Computed values

* RuCoAl4 (space group R-3m), (11-20) surface, d_slab = 8.1 Å: GGA-PBEsol work function Φ 4.5 eV
* ordered Sc0.5In0.5N (space group P2/m): GGA-PBEsol mean separation ⟨d⟩ between indium and its 6 closest neighbors 2.312 Å